crystal, space group, case, functional, remark, result
InGa₆AlN₈, F4̄3m, "neutral In self-interstitial, relative to the pure elements, supercell of 32 atoms", optB88-vdW, doubtful: it includes the strain energy of another functional's geometry, defect formation energy 10.8 eV
AgCu4, P4/nmm, "(001) surface, 17.1 Å film", HSE12s, -, density of states within about 0.2 eV of the Fermi level 0.220 states/eV per atom
L21 TiPd₂Al(110) surface, -, d_slab = 19.7 Å, HISS, -, density of states within about 0.2 eV of the Fermi level 0.481 states/eV per atom
WVO₄(100) surface, Pmn2₁, d_slab = 7.0 Å, r2SCAN+rVV10, -, density of states within about 0.2 eV of the Fermi level 0.248 states/eV per atom; spin polarisation near the Fermi level 91.96 %; largest spin moment on one atom 1.707 μB
InGaSe3, Cmc21, "sheet, 2 layers", rVV10, -, cleavage energy 0.4 J/m²
LaRhPF(100) surface, P4/nmm, d_slab = 5.8 Å, r2SCAN+SOC, -, density of states within about 0.2 eV of the Fermi level 0.512 states/eV per atom
Ti₃Ir, Fm3̄m, -, DFT-HSE06, doubtful: it includes the strain energy of another functional's geometry, energy of formation -0.5 eV per atom
Sn₃Te, P4/mmm, "substitutional Pb on the Sn site (next to 4 Sn and 2 Te), sublattice concentration 1/24", PET-OMat-S (machine-learned potential), -, substitution energy 0.0 eV